LiI, (110) thin film, about 11 Å thick, with Br for the outermost I; PBE; electron affinity: 2.03 eV
Ir2Cu (I4/mcm), (101) surface, 7.1 Å film; PBEsol; mean distance to the nearest neighbour: 2.487 Å; distance between the film's outermost nuclei: 6.373 Å; shortest distance between two atoms: 2.430 Å